Computed values

When a sheet of SnO [Pmn21] (1 layer) is calculated with PBE+D3(BJ) (remark: doubtful), the lattice parameter b is 3.904 Å.
We ran PBEsol on Zn_Hg (site 2 of 2) in Hg6O7Si2 [C2/m] (1 in 12) (remark: doubtful) and found that its lattice parameter b is 7.617 Å.
When I_Te (site 2 of 5) in Li2MoSiTe6 [Cm] (1 in 18) is calculated with PBE (remark: doubtful), the lattice parameter b is 8.413 Å and the volume change per atom is 3.450 %.
We ran PBE on a sheet of CoI2 (remark: doubtful) and found that its lattice parameter b is 6.991 Å.
When a sheet of Al2SSe is calculated with PBE (remark: doubtful), the lattice parameter b is 19.09 Å.
When PdSSe [Pca2_1] is calculated with PBEsol (remark: doubtful), the lattice parameter b is 7.542 Å.
We ran PBE on a sheet of SbN (remark: doubtful) and found that its lattice parameter b is 4.149 Å.
When O3W [P2_1/c] is calculated with PBEsol (remark: doubtful), the lattice parameter b is 5.297 Å.